DFT results

At the transition-state theory on ωB97M-V//r²SCAN+rVV10 level, the reaction O-H* + Ru(chd)(CO)3 → O-Ru(CO)3(chd·H)* (Ru(chd)(CO)3 = tricarbonyl(1,3-cyclohexadiene)ruthenium) at a full inhibitor layer of bis(dimethylamino)dimethylsilane (bound by SiMe2(NMe2)2 + H* → SiC4H12N* + C2H7N; 2.1 per nm²) on amorphous SiO2 with 4.1 OH/nm² (1.45 nm² cell, gas at 10 Pa) (remark: not checked against measurements; from a constrained structure, not a true saddle; one patch of a glass that a learned potential made; the final products' energy is unknown; the slab has a lower form; with estimated vibrations) shows a log10 of the net turnover frequency in s⁻¹ at 150 °C, neglecting competing reactions of -45.4, a log10 of the net turnover frequency in s⁻¹ at 250 °C, neglecting competing reactions of -37.1 and a log10 of the net turnover frequency in s⁻¹ at 350 °C, neglecting competing reactions of -31.4.